Task: estimate the r²SCAN+rVV10 result for the reaction PH3(g) → PH2* + H* (dissociative adsorption; PH2 goes to the Ga atom and H to the N atom) at two top atoms that face each other across a trough (bare Ga and bare N) on GaN(10$\bar{1}$0) surface without adsorbates (lateral cell area of 1.32 nm²).
Answer: transition-state interatomic distance of the P–Ga bond made in the reaction 2.42 Å, transition-state interatomic distance of the H–N bond made in the reaction 1.69 Å, TS bond length of the P–H bond that is cleaved 1.50 Å and lower-bound estimate of the transition structure's imaginary frequency 407 cm^-1